DFT results

r2SCAN predicts that TiRu4Al3 intermetallic (space group P4/mmm) has a density of states within about 0.2 eV of the Fermi level of 0.674 states/eV per atom.

PBEsol predicts that Ru2Si (ruthenium silicide) (space group Fm-3m) has a density of states within about 0.2 eV of the Fermi level of 1.103 states/eV per atom and a mean Fermi velocity of 4.994 10⁵ m/s.